Simulation summary

Crystal  Symmetry  System  Functional  Remark  Result  lab value
Sn3Sb4  R-3m  (0001) surface  r2SCAN+rVV10  -  surface energy γ 0.45 J m⁻²  -
Pb2SnGeS4  R3m  (11-20) surface  r²SCAN  -  surface energy γ 0.25 J m⁻²  -
double perovskite Bi2FeCrO6  -  wavelength: 193  HSE06 with independent particles  -  absorption coefficient α at λ = 193 nm from the HSE06 band structure 87.85 per μm; independent-particle optical dielectric constant from the HSE06 band structure 5.80  -
Os3 Sc2 W1(11-20) surface  P63/mmc  -  LDA  -  surface energy γ 2.85 J m⁻²  -
Pt3 Te1  I4/mmm  spin-orbit: if heavy  Eliashberg theory (on r2SCAN's linear response, with PBEsol's spin-orbit correction)  -  clean-limit coherence length (r2SCAN, with any SOC correction) 660 nm; λ⟨ω²⟩ (r2SCAN, with any SOC correction) 63 meV²  -
Ge1 Ti1 Zn1  Cmcm  -  r²SCAN  the magnetic order is undecided  max. atomic moment 0.23 Bohr magnetons; net magnetization 0.08 T; magnitude of the spin polarisation of the Fermi-level density of states 19 %; energy gain of the FM state over the most stable alternative spin configuration 3 meV per magnetic atom  -
Hf3O3N2  Cmcm  -  r²SCAN  -  bulk modulus B0 194 GPa  -
Au4 Li1 Sc3  Im-3m  -  GGA-PBEsol  -  formation energy -0.74 eV/atom  -
Al3 Cu13  Amm2  -  r²SCAN  -  bulk modulus B0 152 GPa  -
Y2Si2O7  P21/m  -  r²SCAN  -  density ρ 4.06 g/cc; energy relative to the most stable decomposition products 6 meV/atom; cohesive energy per atom 6.91 eV/atom  Y2Si2O7 (phase not stated): density 4.06 g/cm³
Mg6Cr2S9  P-31m  -  r²SCAN  -  V/N 17.7 Å^3/atom  -
Nb1 O11 Ta3 Tl2  C2/c  -  HSE  -  calculated E_gap 2.89 eV  -
Cr3Al2Ge4  C2  (001) surface  r²SCAN  -  work function 4.26 eV  -
I2 In1 Rb1  Pnma  -  r2SCAN+rVV10  -  modulus of rigidity (G) 7 GPa; E-modulus 17 GPa  -
F5 Ge2 O1  C2  -  G0W0@r2SCAN  -  band narrowing at EF from r2SCAN to G0W0 0.00 %; occupied quasiparticle bandwidth from one-shot GW on r2SCAN 2.38 eV; Z(EF) from r2SCAN-based G0W0 0.60  -
Ba1 O5 Pb4  P4/n  -  HSEsol  -  ε∞ 4.93; lowest zone-center optical phonon frequency 36 cm-1; highest zone-centre phonon wavenumber with the longitudinal-optical (LO) correction 514 cm-1  -